Calculated properties

Within GFN1-xTB (tight binding), 3C-silicon carbide is found to have an energy per atom referenced to form 1 in space group P63mc of -14.24 meV/atom.